{"formula": "chalcopyrite ZnSnP2", "sg": "I-42d", "xc": "r²SCAN", "cell volume per atom [Å^3/atom]": 22.6}